{"formula": "ThPd2", "sg": "I4/mmm", "xc": "r²SCAN", "ρ(300 K) for 8 nm × 8 nm wire from r2SCAN [μΩ-cm]": 19.4}
{"formula": "intermetallic LiPdPtBe", "sg": "F4̄3m", "xc": "r²SCAN", "ρ(300 K) for 8 nm × 8 nm wire from r2SCAN [μΩ-cm]": 21.4}